compound & symmetry & case & method & remark & result \\
\hline
ZrHfO₄ & No. 7 & tungsten replacing hafnium, polar orthorhombic, Hf–Zr ordered on alternate (001) planes, defect charge -2, spin 1, roughly C1-symmetric & r²SCAN on HSE06 geometries & this charge is never the stable one & total net spin on hafnium atoms 0.05 electrons; total net spin on oxygen atoms 0.42 electrons; total net spin on tungsten atoms 1.53 electrons; total net spin on zirconium atoms -0.01 electrons \\
m-HfO₂ & - & tantalum replacing hafnium complexed with yttrium replacing hafnium, q = -1, S = 1/2, approximately C1 symmetry & r²SCAN on HSE06 geometries & - & total net spin on hafnium atoms 0.10 electrons; total net spin on oxygen atoms 0.26 electrons; total net spin on tantalum atoms 0.64 electrons; total net spin on yttrium atoms 0.00 electrons \\
HfSiO4 & I41/amd & Ti on Hf's site next to Y on Hf's site, charge 0, spin 1/2, about C1 symmetry & PBEsol on HSE06 geometries & - & total net spin on hafnium atoms 0.00 electrons; total net spin on oxygen atoms 1.02 electrons; total net spin on silicon atoms -0.01 electrons; total net spin on titanium atoms -0.02 electrons; total net spin on yttrium atoms 0.00 electrons \\